{"formula": "ordered CdS0.5Te0.5", "sg": "R3m, rhombohedral", "case": "Cd_{Te}^× center (site 2 of 4), supercell size: 48 atoms", "xc": "r²SCAN+D3(BJ)", "remark": "doubtful: the moment doesn't fit the electron count, so bands are partly filled on this k-mesh", "computed gap between the highest occupied and lowest unoccupied levels [eV]": 0.000}
{"formula": "orthorhombic copper metagermanate", "case": "Bi_{Ge} center, x_Bi = 25%", "xc": "HSE06+D3(BJ)", "remark": "not the ground state", "computed gap between the highest occupied and lowest unoccupied levels [eV]": 0.590, "total magnetization of the cell [Bohr magnetons]": 3.003, "max. atomic spin moment ms [Bohr magnetons]": 0.734}